DFT results

formula  symmetry  system  method  result
PtAu5  Cmmm  -2.4% biaxial strain in the (100) plane  HSE06  lowest Γ-point phonon frequency excluding acoustic modes (imaginary reported as negative) 65.70 cm-1
wurtzite CdSe  P63mc  -1% biaxial strain in the (10-10) plane  r2SCAN  lowest Γ-point phonon frequency excluding acoustic modes (imaginary reported as negative) 32.57 cm-1
antifluorite Mg₂C  -  -  LDA  lowest Γ-point phonon frequency excluding acoustic modes (imaginary reported as negative) 382.6 cm-1; mean electronic dielectric constant ε∞ 8.413; mean long-wavelength refractive index 2.901; double refraction (ne − no) 0.000
AuNb₄C₂S  No. 187  -  PBEsol  lowest Γ-point phonon frequency excluding acoustic modes (imaginary reported as negative) 82.05 cm-1; 300 K lattice-scattering resistivity in the basal plane 29.57 μΩ-cm; ρc (phonon-limited, 300 K) 76.52 μΩ-cm; λ 0.480; mean free path of electrons at 300 K 4.651 nm